Calculated properties

## ZnSr2Te2F2 [No. 115]
LDA results
formation energy: -2.5 eV atom⁻¹

## PtPdRb4Se4 [No. 12]
WC results
remark: doubtful: it includes the strain energy of another functional's geometry
formation energy: -0.9 eV atom⁻¹

## germania [No. 82]
LDA results
remark: doubtful: it includes the strain energy of another functional's geometry
formation energy: -1.9 eV atom⁻¹
experimental value: GeO2 (phase not stated): formation enthalpy = -128.6 kcal/mol, or -1.859 eV/atom (298 K)

## In4V2Hf [No. 139]
r²SCAN-L results
formation energy: 0.1 eV atom⁻¹